MgAl2O4 (Cmcm), +2.25% uniaxial strain along [100] by DFT (LDA) → calculated band gap 5.0 eV
trigonal Al₃AsSb₂ (P3̄m1, trigonal) by OFR2 → density of states within about 0.2 eV of the Fermi level 0.403 states/eV per atom
TaCuGe (P63/mmc), on the lattice of ZrCuGe by DFT (LDA) → density of states within about 0.2 eV of the Fermi level 0.488 states/eV per atom
WCu3 (Pm-3m) by AM05 (remark: without LO-TO splitting) → top optical phonon 191 cm⁻¹
Sr2CdB2O6 (C2/m) by SevenNet-0 (machine-learned potential) → energy of formation -2.5 eV per atom
RbHS (Cmcm) by MS-PBEl → calculated smallest direct gap 3.752 eV
VWMo2S6Se2 (P1) by DFT (LDA) (remark: doubtful: it includes the strain energy of another functional's geometry) → energy of mixing from WMoS3Se and VMoS3Se in the Cm structure -1.174 meV/atom
LiCaP (P4/nmm) by PET-MAD-S 1.6 (machine-learned potential) → bulk modulus 50 GPa
orthorhombic intermetallic TaTiPd₄Zn₂ (Cmmm, orthorhombic) by DFT-HSE06 → net moment 0.2 μB per atom
tetragonal intermetallic TaPd (P4/mmm, tetragonal) by HSEsol → calculated band gap 0.0 eV
hexagonal potassium silver gold oxide K₆AgAuO₂ (P6̄m2, hexagonal) by SevenNet-0 (machine-learned potential) → lowest optical phonon at the zone centre (negative if imaginary) 11.09 cm⁻¹
KCdSbCl6 (P312), -2% biaxial strain in the (0001) plane by DFT-HSE06 → calculated smallest direct gap 4.367 eV, energy relative to the unstrained cell 2.744 meV/atom, mean in-plane stress, positive in tension -0.682 GPa